Calculated properties

HfNb2VC4 (space group R3m), neutral Nb vacancy (site 1 of 2), 32-atom cell, from the pure elements by PET-OMat-S (machine-learned potential) => defect formation enthalpy ΔH_f 4.66 eV
CuAu-type In0.5Ga0.5As, neutral missing As atom (v_As), in-plane strain: +1.5% biaxial, plane: (001), cell size: 32 atoms, μ_i = μ_i(pure element) by PBE+D3(BJ) (remark: doubtful: it includes the strain energy of another functional's geometry) => defect formation enthalpy ΔH_f 2.83 eV